ωB97X-D3(BJ) predicts that gaseous HfF4(PMe3)⁺ (doublet, cation of: tetrafluoro(trimethylphosphine)hafnium) has a minimum center–ligand bond length r(Hf–F) of 1.890 Å, a longest center-to-ligand Hf–F distance of 1.912 Å, a Hf–P interatomic distance of 3.282 Å, a F-Hf-F bond angle (min.) of 105 °, a widest F–Hf–F angle of 114 ° and a smallest ∠(F–Hf–P) of 66 °.

r²SCAN with semicore states predicts that a Zn atom (bonded to 4 O at 1.95 to 2.04 Å) in InGaZnO4 quenched into the amorphous state at 270 K ps⁻¹ (quenched structure 1, no defects) (remark: such values missed their lab check; a learned potential made the glass) has a ⁶⁷Zn quadrupole coupling constant (C_Q) of 12.2 MHz.